| Formula | Case | Theory | Remark | Result |
|---|---|---|---|---|
| a Ge dangling bond (backed by three Ge) near the interface of HfO2 on Ge(001) | 0.7 Å into the Ge from interface 2, the lower (001) face of Ge against HfO2, total charge 0, reaction: Ge-H → bare Ge + H in a nearby bond | r2SCAN + harmonic transition-state theory | one path at one site in one model; only H's modes are counted; no tunnelling; not checked against measurements | forward-rate isotope ratio, H over D, at T = 125 °C 1.8; forward-rate isotope ratio, H over D, at T = 400 °C 1.6; hydrogen-to-deuterium isotope effect on the backward reaction rate at 125 °C 1.8; hydrogen-to-deuterium isotope effect on the backward reaction rate at 400 °C 1.6 |
| Ge dangling bond with three Ge back-bonds in the near-interface region of Ge(001) covered by GeO2 | 1.5 Å into the Ge from interface 2, total charge 0, reaction: Ge• + H2O → Ge-OH + H | r2SCAN + harmonic transition-state theory | one path at one site in one model; more than one step, with one saddle converged; only H's modes are counted; no tunnelling; not checked against measurements | forward-rate isotope ratio, H over D, at T = 125 °C 8.9; forward-rate isotope ratio, H over D, at T = 400 °C 3.4 |
| germanium dangling bond with two Si back-bonds and one Ge back-bond near the SiO2/Si0.5Ge0.5(001) interface, Si0.5Ge0.5 relaxed | 0.5 Å into the Si0.5Ge0.5 from interface 2, total charge 0, reaction: Ge-H + HCl → Ge-Cl + H2 | r2SCAN + harmonic transition-state theory | one path at one site in one model; the start differs between HSE06 and r2SCAN; only H's modes are counted; no tunnelling; not checked against measurements | forward-rate isotope ratio, H over D, at T = 125 °C 1.8; forward-rate isotope ratio, H over D, at T = 400 °C 1.5 |
| near-interface N DB (backed by 2 Si) in the SiO2/Si3N4 stack | 2.8 Å into the amorphous Si3N4 from interface 2, total charge 0, reaction: N-H → bare N + H on a nearby anion | r2SCAN + harmonic transition-state theory | one path at one site in one model; only H's modes are counted; no tunnelling; not checked against measurements | forward-rate isotope ratio, H over D, at T = 125 °C 3.8; forward-rate isotope ratio, H over D, at T = 400 °C 2.4 |
| regular Si-O bond near the interface of SiO2 on the polar faces of 4H-SiC (model 4) | 1.4 Å into the amorphous SiO2 from interface 1, the Si face, (0001), of 4H-SiC against SiO2, total charge 0, reaction: Si-O + H2O → Si-OH + H-O | r2SCAN + harmonic transition-state theory | one path at one site in one model; only H's modes are counted; no tunnelling; not checked against measurements | forward-rate isotope ratio, H over D, at T = 125 °C 3.8; forward-rate isotope ratio, H over D, at T = 400 °C 2.4; hydrogen-to-deuterium isotope effect on the backward reaction rate at 125 °C 3.3; hydrogen-to-deuterium isotope effect on the backward reaction rate at 400 °C 2.2 |